First-principles data

rev-vdW-DF2 predicts that TaNb₃Ru₂ [Amm2] (remark: doubtful: it includes the strain energy of another functional's geometry) has an energy of mixing ΔE_mix (reference states: Ta₂Ru and Nb₂Ru, both in space group I4/mmm) of -2.418 meV atom⁻¹.